LaBaF5 [C2/c, No. 15] / DFT-PBEsol / V/N: 16.2 A^3/atom
Au2CuPt6La3 [C2/m, No. 12] / PET-OMat-S (machine-learned potential) / formation enthalpy: -0.71 eV per atom
Pb5SeTe4 [C2/m, No. 12], +1% biaxial strain parallel to (010) / DFT-PBEsol / V/N: 32.8 A^3/atom
NiAuCd2 [R3m] / HISS / V/N: 17.4 A^3/atom
InLaSi [P6_3/mmc, No. 194] / DFT-PBEsol / density of electronic states g(E) within roughly 0.2 eV on either side of the Fermi level: 0.275 states/eV per atom
MgSnO2 [I4mm] / PET-OMat-S+D3(BJ) (machine-learned potential) / V/N: 17.0 A^3/atom
Li3Bi [P63/mmc], on the lattice of Li3Sb / DFT-PBEsol / computed energy gap: 0.22 eV; vs measured: unstrained Li3Bi (Fm-3m): band gap = 0.7 eV (thermal gap)
TaRbOI3Br [P1, No. 1] / r2SCAN+D3(BJ) / mean nearest-neighbour distance of I: 2.774 Å
Ag8CaSr3 [Cm, No. 8] / DFT-PBEsol / formation enthalpy: -0.27 eV per atom
HfSeH2 [R-3m] / HSE06+D3(BJ) / formation enthalpy: -0.89 eV per atom
Zn2Au2Ba3As4 [P-3m1, No. 164], ε = +3% along [1-100], all other strain components zero / BEEF-vdW / strain energy per atom: 6.052 meV per atom / uniaxial normal stress (compression negative): 2.361 GPa
N2O [Pnma, No. 62] / rVV10 / lowest Γ-point phonon frequency excluding acoustic modes (imaginary reported as negative): 27.89 cm^-1